We ran HISS on a 2D form of ordered Hf0.75Zr0.25S0.5Se1.5 (Pm) (2 layers) and found that its ionization potential (IP) is 6.58 eV.

We ran GGA-PBEsol on the (100) surface of LuCoO3 perovskite (Pnma) (8.1 Å film) and found that its surface energy γ is 1.71 J/m².

We ran mBEEF on Au4 Mg2 Pd1 Zn1 (P4/mmm) and found that its average DOS within approximately ±0.4 eV of the Fermi level is 0.296 states/eV per atom.

We ran r2SCAN+D3(BJ) on a (010)-oriented Cd1 O3 Sn1 Zn1 surface (P2_1/m) (8.8 Å film) and found that its surface energy γ is 0.77 J/m².

We ran r²SCAN on a (100) slab of In2 Pd2 Zn1 (about 10 Å thick (on the ordered crystal's own axes), with Mg for the outermost In) and found that its work function φ is 3.87 eV.

When a (100)-oriented In1 Zr5 surface (Cmmm) (6.6 Å film) is calculated with r²SCAN, the surface energy γ is 1.63 J/m².

We ran GGA-PBEsol on Al1 O3 Si1 (P-31m) and found that its incompressibility is 158 GPa.

When a (100) slab of Mo1 Nb8 V2 (about 8 Å thick (on the ordered crystal's own axes)) is calculated with HSE, the theoretical bandgap is 0.00 eV.

When Ge substituting for In in InGa5S6 (P3m1) (1 in 4) is calculated with r2SCAN+D3(BJ) (remark: doubtful: the moment doesn't fit the electron count, so bands are partly filled on this k-mesh), the total spin moment per cell is 0.778 Bohr magnetons and the largest local spin magnetic moment μ_spin is 0.141 Bohr magnetons.

We ran HISS on a (11-20)-oriented H1 Lu1 Te1 surface (P-6m2) (3.9 Å film) and found that its ionization potential (IP) is 6.51 eV.

We ran r²SCAN on the neutral zinc vacancy in Cu1 Ni1 Y1 Zn1 (R3m) (32-atom cell) and found that its average DOS within approximately ±0.4 eV of the Fermi level is 0.536 states/eV per atom.

We ran HSE on Tl substituting for In in In2Ga3AlSb6 (P-4m2) (25% Tl) and found that its unit-cell edge length a is 4.445 Å, its unit cell dimension c is 18.89 Å, its average bond length at the dopant site (4 nearest neighbors) is 2.837 Å and its ΔV/V (per-atom volumes) is 0.455 %.